- C14 HfMn2 in P63/mmc: PBE a-axis length 4.896 Å; vs observed: a = 5.007, c = 8.237 Å (MgZn2 type (C14))